Simulation summary

NaN5 (Pmn21, orthorhombic) by DFT-HSE06 -> magnetic moment per atom 0.00 μB per atom
V3Mo2O13 (C2/m, monoclinic) by r²SCAN+U -> theoretical direct gap E_g^dir 1.23 eV
Na3O(NO2) (Amm2, orthorhombic) by DFT-r2SCAN -> magnetic moment per atom 0.00 μB per atom
ScIrSi2 (Pnma) by DFT-PBE -> formation enthalpy -0.89 eV atom⁻¹
anti-K2NiF4-type Ca4Sb2O by DFT-HSE06 -> theoretical band gap 1.54 eV
Lu2USc2Pt5 (Cmcm, orthorhombic) by DFT-r2SCAN -> average volume per atom 20.2 Å3/atom
KAu2P3 (C2/c) by r²SCAN+rVV10 -> magnetic moment per atom 0.00 μB per atom
Cs2KTlCl6 (Fm-3m, cubic) by r²SCAN+rVV10 -> average volume per atom 33.1 Å3/atom